{"compound": "Al3Sc2Si2", "space_group": "C2/m", "method": "r2SCAN", "400–700 nm absorption cross section per volume of a sphere in water in the small-particle limit [μm²/μm³]": 11, "700–1350 nm absorption cross section per volume of a sphere in water in the small-particle limit [μm²/μm³]": 4.3}
{"compound": "GeInTe3", "space_group": "P-31m", "method": "r2SCAN+rVV10 shifted to the HSE06 gap", "n_∞": 3.42, "high-frequency dielectric constant ε_∞": 11.7, "RI at 589 nm": 4.28, "birefringence in the long-wavelength limit": 0.363, "birefringence Δn at 589 nm": 1.165, "optical absorption edge at 1 μm⁻¹ (direct transitions only) [eV]": 1.56}
{"compound": "Sc3Pd2Ge4", "space_group": "C2/m", "method": "r2SCAN", "Sc 3d contribution to N(E_F) in states per eV per Sc atom": 0.50, "Pd 4d contribution to N(E_F) in states per eV per Pd atom": 0.19, "Ge 4s contribution to N(E_F) in states per eV per Ge atom": 0.020, "Ge 4p contribution to N(E_F) in states per eV per Ge atom": 0.21}
{"compound": "In7Sn5", "space_group": "Pmm2", "method": "r2SCAN", "bare Drude plasma energy [eV]": 7.64, "minimum principal-axis bare plasma energy ħω_p,min [eV]": 7.25, "lowest volume plasmon energy E_p [eV]": 11.93, "negative of the ratio of the real to the imaginary part of the permittivity at 633 nm": 1.9, "percentage of solar radiation absorbed by an opaque slab [%]": 12, "T_lum (film thickness 10 nm) [%]": 12}
{"compound": "Sc4Pd3Au", "space_group": "R-3m", "method": "r2SCAN", "mean Bader basin volume V_Bader of Sc [Å³]": 10.9, "mean Bader basin volume V_Bader of Pd [Å³]": 24.9, "mean Bader basin volume V_Bader of Au [Å³]": 27.7}
{"compound": "ordered BaMg0.25Zn0.75", "space_group": "P4/mmm", "method": "r2SCAN", "V/N [Å^3/atom]": 35.8}
{"compound": "Li2Ag3PuO6", "space_group": "C2/m", "method": "r2SCAN+U", "μ_0M_s [T]": 0.076}
{"compound": "InScTi2", "space_group": "Cmcm", "method": "r2SCAN", "Bader partial charge averaged over Sc sites [e]": 1.30, "Bader partial charge averaged over Ti sites [e]": 0.30, "Bader partial charge averaged over In sites [e]": -1.90}